| Crystal | Space group | Functional | Calculated bandgap energy [eV] |
|---|---|---|---|
| Al2CuMo3 | No. 38 | HSE12+SOC | 0.00 |